* RhTe(10-10) (P63/mmc) on top of PbSe(100) (Fm-3m): r2SCAN+rVV10 (remark: this method failed a lab check: work of separation) work of separation (WoS) 0.38 J/m^2
* BaCo/amorphous HfO2 stack: r2SCAN (remark: a learned potential made the glass) metal work function after separation from the dielectric 2.271 eV, W_sep (unrelaxed) 2.204 J/m^2
* Mg on a Ge(001) substrate: r2SCAN with HSE06 band edges n-SBH 0.41 eV, p-SBH 0.24 eV
* InSb(110) (F-43m) on top of HgCdTe2(100) (P-4m2) [zincblende (110)], coincidence cell 2: HSE06 (remark: not checked against measurements) valence band discontinuity ΔEv (positive if higher in InSb) 0.50 eV, conduction band discontinuity ΔEc (positive if higher in InSb) 0.13 eV
* TaGe2 on a ZnTe(110) substrate: r2SCAN specific interfacial energy 1.30 J/m^2
* In0.5625Al0.4375As0.875Sb0.125/Al0.875Ga0.125As0.3125Sb0.6875 on InAs0.3125P0.6875(001): HSE06 with spin–orbit coupling conduction band discontinuity ΔEc (positive if higher in Al0.875Ga0.125As0.3125Sb0.6875) 0.642 eV, valence band discontinuity ΔEv (positive if higher in In0.5625Al0.4375As0.875Sb0.125) -0.256 eV, calculated band gap Eg of In0.5625Al0.4375As0.875Sb0.125 1.030 eV, calculated band gap Eg of Al0.875Ga0.125As0.3125Sb0.6875 1.416 eV
* F-43m ZnSe(110) on F-43m ZnS(110): r2SCAN+rVV10 with dielectric-dependent hybrid r2SCAN band edges valence band discontinuity ΔEv (positive if higher in ZnSe) 0.75 eV
* P-3m1 CaMg2As2(0001) on C2/c LuNbO4(010): r2SCAN+rVV10 with HSE06 band edges valence band discontinuity ΔEv (positive if higher in CaMg2As2) 4.75 eV, conduction band discontinuity ΔEc (positive if higher in CaMg2As2) 1.39 eV
* I4/m Ti5Se4(100) on F-43m VFeSb(110): r2SCAN+rVV10 (remark: this method failed a lab check: work of separation) work of separation (WoS) 1.88 J/m^2
* BiPO4(0001) (P3121) on top of RbLuSe2(0001) (R-3m): r2SCAN+rVV10 with HSE06 band edges valence band discontinuity ΔEv (positive if higher in BiPO4) -2.73 eV
* Rh2P(100) (Fm-3m) on top of CaHI(001) (P4/nmm): r2SCAN+rVV10 (remark: this method failed a lab check: work of separation) work of separation (WoS) 1.03 J/m^2
* I-42d ZnSnP2(110) on I-42d CdSiAs2(110): r2SCAN+rVV10 (remark: not checked against measurements) valence band discontinuity ΔEv (positive if higher in ZnSnP2) -0.07 eV, conduction band discontinuity ΔEc (positive if higher in ZnSnP2) 0.11 eV